NH3* → NH2* + H* on the Si-terminated (10-11) surface of hexagonal MoSi2 by rev-vdW-DF2 (remark: not checked against measurements) => reaction energy relative to isolated adsorbed species, without coadsorbate interactions -0.74 eV
bare Ru(0001), reaction Cl* + SiMe3* → SiMe3Cl (ligand's removal by a reducing agent's fragment; following SiMe3Cl → SiMe3* + Cl*; the grafted Si is bonded to three Ru of the surface), 1.01 nm² cell by transition-state theory on RPBE//r2SCAN+rVV10 (remark: not checked against measurements; a higher saddle may lie on the way; a lower path may exist; the products lie above the transition state) => lg(k/s⁻¹) at 100 °C -5.0, lg(k/s⁻¹) at 200 °C -0.8, lg(k/s⁻¹) at 300 °C 1.9, lg(k/s⁻¹) at 400 °C 3.8
In-Ga-O in the amorphous phase (In:Ga at. ratio 3:1), O atom (bonded to 2 In and 1 Ga; 3.82 Å from the defect) at interstitial H (charge -1; as a hydroxyl; nearest metals In at 2.5 Å, In at 2.7 Å, In at 2.7 Å, In at 2.7 Å and In at 2.8 Å) by DFT (r2SCAN) (remark: such values missed their lab check; a learned potential made the glass; it may ionize in a larger cell; metals trap two of the electrons, and in HSE06 such forms are almost never as stable as charge +1) => ¹⁷O quadrupole coupling constant (C_Q) 5.40 MHz, EFG asymmetry parameter η 0.32
an O vacancy in amorphous In-Ga-Zn oxide (In:Ga:Zn = 5:1:3), 168-atom sample no. 6, Fermi level at the conduction band minimum, against ½O2 by HSE06 (relaxed in HSE06) (remark: a learned potential made the glass; not checked against measurements) => ΔE_f(min) + ΔE_m(long-range) for charge state +2 2.67 eV
gas-phase reaction Mo(cyclo[CH2CHCHCHCHCHCH])(CO)2 + SiH3OH → MoH(cyclo[CH2CHCHCHCHCHCH])(OSiH3)(CO)2, second reactant: a molecular model of a lone silanol, in its smallest model; surface modeled: silica by ωB97M-V//ωB97X-D3(BJ) => quantum tunnelling correction factor at 100 °C from the Eckart model for the highest transition state 1.4, quantum tunnelling correction factor at 200 °C from the Eckart model for the highest transition state 1.3, quantum tunnelling correction factor at 300 °C from the Eckart model for the highest transition state 1.2, quantum tunnelling correction factor at 400 °C from the Eckart model for the highest transition state 1.1
α-cristobalite SiO2(101) slab with single (Q3) silanols at a coverage of 4.9 nm⁻², Mo atom (in C2H5Cl3Mo; bonded to C and 3 Cl, and to O of the surface) of the adsorbed product of the step O-MoCl4* + BEt3 → O-MoEtCl3* + BEt2Cl (earlier: MoCl5 binds at O-H and loses Cl as HCl), coverage = 0.61/nm2 by r2SCAN ΔSCF on r2SCAN+rVV10 geometries (remark: its lab check passed, but had no case like this; its calibration, in a metal, may not carry over; the product may have lower forms; about the mean of a spin-split line; functionals disagree widely; less sure for a transition metal in a compound) => E_B(Mo 3d5/2) (adsorbate-free surface E_vac = 0, calibrated to one experimental line) 237.69 eV
the gas-phase reaction GaCl(OH)2 → GaCl(OH) + OH by ωB97M(2)//PBE0-D3(BJ) (remark: not checked against measurements) => bond dissociation energy at 298 K (as an enthalpy) 424.6 kJ/mol
Re_W in free-standing monolayer 2H-WSe2 by r2SCAN+rVV10 => equilibrium charge state at midgap 1 e
Si(100)-(2×1) surface made up of H–Si–Si–OH dimers with all OH groups on one side of the row, band of the symmetric Si-C stretch of CH3 bonded to Si (mixed with the symmetric Si-O stretch of O bonded to two Si; rock of CH3 bonded to Si; one mode per cell) at the reacting site after the step O-H* + SiMe3(NMe2) → O-SiMe3* + HNMe2, 1.2 nm² per periodic cell by rev-vdW-DF2 (remark: the product may have lower forms) => harmonic frequency 633 cm⁻¹
gaseous LaCl, name: lanthanum monochloride by B2GP-PLYP-D3(BJ)//ωB97X-D3(BJ) (remark: not checked against measurements; a ground state's spin is unsure; spin-contaminated) => electron affinity (vertical) 0.82 eV, EA (adiabatic) 0.89 eV
(2×2) phase of fcc-site O on Ir(111) at 1/4 ML coverage, C atom (bonded to O and 2 C, and to O of the surface) of intact adsorbed acetylacetone (enol), coverage = 0.98/nm2 by r2SCAN ΔSCF on r2SCAN+rVV10 geometries (remark: its lab check passed, but had no case like this; a bond of the surface opens) => C 1s binding energy (referenced to the Fermi level, calibrated to one measured line) 286.64 eV
YMgAl (P-62m), at the r2SCAN equilibrium geometry by LAK => v_F (Fermi-surface average) 4.77 ×10⁵ m/s
O interstitial near the amorphous Al2O3/amorphous InGaZnO4 interface, 5.3 Å into the amorphous InGaZnO4 from interface 2, bonded to 1 Ga + 1 O + 1 Zn at charge +2, bonded to 1 Ga + 2 In at charge -2 by DFT (r2SCAN) (remark: one site in one model; the glass itself may hold the carrier; the same calculation in HSE06 missed its lab check) => +1/0 CTL referenced to the VBM of amorphous InGaZnO4 0.61 eV
amorphous indium gallium zinc oxide with an atomic ratio of In:Ga:Zn = 4:2:3, O atom (bonded to 3 In; 3.09 Å from the defect) at interstitial H (charge -1; as H on metal; nearest metals Zn at 1.6 Å, In at 1.9 Å, In at 2.4 Å, In at 3.1 Å and In at 3.2 Å) by DFT (r2SCAN) (remark: such values missed their lab check; a learned potential made the glass; usually not the lowest form at this charge; includes a lasting rearrangement of the glass) => ¹⁷O quadrupole coupling constant (C_Q) 3.78 MHz, EFG asymmetry parameter η 0.27
gaseous (3-aminopropyl)triethoxysilane (APTES), C atom (bonded to 2 H, C and Si), free gas-phase molecule by r2SCAN ΔSCF on r2SCAN+rVV10 geometries => C 1s binding energy (referenced to the vacuum level, calibrated to one measured line) 289.46 eV, C 1s core-level shift with respect to C bound to 4 H atoms in gaseous CH4 -1.38 eV, initial-state term of ΔE_B(C 1s) relative to C attached to 4 H in CH4 gas -0.16 eV, final-state relaxation contribution to the C 1s chemical shift from carbon bonded to 4 hydrogen atoms in the free CH4 molecule -1.22 eV
originally adsorbate-free amorphous InGaZnO4 following oxygen-to-chlorine exchange (7.7 O removed per nm², 2 Cl added per O removed), reaction O(surface) + 2 HCl(g) → 2 Cl(surface) + H2O(g), 1.16 nm² slab cell by RPBE//r2SCAN+rVV10 (remark: not checked against measurements; a rebuilt layer, which a real surface needn't reach; one patch of a glass that a learned potential made) => mean ΔE_rxn from zero up to this coverage -1.38 eV, mean differential reaction energy over the coverage step from 6.0 per nm² to this coverage -0.93 eV
freestanding corundum-type Al2O3 (α phase, R-3c) nanosheet with (0001) faces and a thickness of 5 cation layers, hkl relative to a 4.8 Å × 4.8 Å × 13.0 Å cell, unpassivated by r2SCAN+rVV10 (remark: not checked against measurements) => surface energy σ (mean of both faces) 2.15 J m-2, energy relative to the bulk α (corundum, R-3c) phase 525.0 meV per cation, magnitude of the vacuum-level step across the film 0.01 eV
gas-phase reaction SiMe3(iPr) → SiMe3 + iPr by CCSD(T)//PBE0-D3(BJ) => bond dissociation energy at 298 K (as an enthalpy) 356.3 kJ/mol
isolated F⁰–Mo⁰ atom pair, interaction energy as a fraction of the bare internuclear repulsion, lowest state identified by scalar-relativistic r2SCAN (remark: not checked against measurements) => screening function Φ(R = 0.5 Å) 0.0705, screening function Φ(R = 0.6 Å) 0.0469, screening function Φ(R = 0.7 Å) 0.0302, screening function Φ(R = 0.8 Å) 0.0195, screening function Φ(R = 0.9 Å) 0.0128, screening function Φ(R = 1 Å) 0.00846
Si_In point defect close to the interface of amorphous HfO2 on amorphous In3GaZn2O8, at a depth of 3.3 Å in amorphous In3GaZn2O8 from interface 1 by HISS (remark: one site in one model; shallow levels aren't counted) => thermodynamically stable charge state for all Fermi levels in the gap of amorphous In3GaZn2O8 1 e
isolated Na⁰–Sb⁰ atom pair, lowest-energy electronic solution found, classical scattering integral over the repulsive part of the pair potential, Sb impact on Na at rest, energy as E_lab by scalar-relativistic r2SCAN (remark: not checked against measurements) => stopping cross section due to elastic nuclear collisions at 630 eV 611 eV Å², stopping cross section due to elastic nuclear collisions at 1889 eV 1110 eV Å², stopping cross section due to elastic nuclear collisions at 6296 eV 1810 eV Å², stopping cross section due to elastic nuclear collisions at 18889 eV 2560 eV Å²
Mg substituting for Cu at the Σ5 (310)[001] symmetric tilt grain boundary in θ-CuAl2, one solute atom per 0.91 nm² by RPBE (remark: not checked against measurements) => lowest segregation energy, referenced to a substitutional site in bulk CuAl2 (negative values favour segregation) -0.21 eV
isolated Mo⁰–La⁰ atom pair, putative electronic ground state by scalar-relativistic r2SCAN => energy of the second-lowest electron configuration found relative to the lowest at r = 0.35 Å 0.05 eV, energy of the second-lowest electron configuration found relative to the lowest at r = 0.4 Å 0.17 eV, energy of the second-lowest electron configuration found relative to the lowest at r = 0.5 Å 0.53 eV, energy of the second-lowest electron configuration found relative to the lowest at r = 0.6 Å 0.19 eV, energy of the second-lowest electron configuration found relative to the lowest at r = 0.7 Å 0.48 eV, energy of the second-lowest electron configuration found relative to the lowest at r = 0.8 Å 0.05 eV
gas-phase reaction SiHCl3 + H2O → SiHCl2(OH) + HCl by transition-state theory on ωB97M-V//PBE0-D3(BJ) (remark: not checked against measurements; the barrier from the reactants' complex may be much higher) => log10 of the pseudo-first-order rate coefficient (s⁻¹) at 200 °C under 100 Pa of the co-reactant -5.4, log10 of the pseudo-first-order rate coefficient (s⁻¹) at 300 °C under 100 Pa of the co-reactant -4.0, log10 of the pseudo-first-order rate coefficient (s⁻¹) at 400 °C under 100 Pa of the co-reactant -3.0